First-principles data

| Compound | Space group | Case | experimental value | Theory | Remark | Enthalpy of formation [eV atom⁻¹] |
|---|---|---|---|---|---|---|
| hexagonal PbZnBiCl | P-6m2, No. 187 | - | - | rev-vdW-DF2 | - | -0.36 |
| monoclinic Sn4S5Se3 | Pm, No. 6 | Pm order with 33% unlike pairs | - | revTPSS | doubtful: it includes the strain energy of another functional's geometry | -0.43 |
| WMoN2 | P3m1 | - | - | PET-MAD-S 1.6 (machine-learned potential) | - | -0.40 |
| trigonal W2V2Se3Te5 | P3m1, No. 156 | spins ferromagnetic | - | rev-vdW-DF2 | - | -0.33 |
| orthorhombic Ti3VGe4Si4 | Imm2, No. 44 | - | - | PBE | - | -0.27 |
| Ba2PbSnO6 | P4/mmm | - | - | r²SCAN | doubtful: it includes the strain energy of another functional's geometry | -2.19 |
| rhombohedral CuIn | R-3m, No. 166 | - | - | PBEsol | - | 0.19 |
| monoclinic Rb2SrPbBr6 | P21/c, No. 14 | - | - | PBE | - | -1.74 |
| tetragonal SnBi2Te4 | I-4m2, No. 119 | - | SnBi2Te4 (R-3m): formation enthalpy = -170.5 kJ/mol (298 K, EMF) | PBE | - | -0.14 |
| rhombohedral Zn3Al2S6 | R3, No. 146 | - | - | PBEsol | - | -0.92 |
| trigonal WPtS2Se2 | P3m1, No. 156 | - | - | optB88-vdW | doubtful: it includes the strain energy of another functional's geometry | -0.41 |
| monoclinic MnFe3 | C2/m, No. 12 | - | - | LDA | doubtful | -0.09 |
| ZrTa3Si4 | Pm | - | - | r²SCAN | - | -0.55 |
| HfZrTi2O8 | Pmm2 | - | - | SevenNet-l3i5 (machine-learned potential) | - | -3.05 |
| akimotoite (magnesium metasilicate) | R-3, No. 148 | - | formation enthalpy = -1486.6 kJ/mol (ilmenite, 298.15 K) | MS2 | - | -2.90 |
| trigonal Ge2Al2Te5 | P-3m1, No. 164 | - | - | PET-OMAD-S (machine-learned potential) | doubtful: it includes the strain energy of another functional's geometry | -0.21 |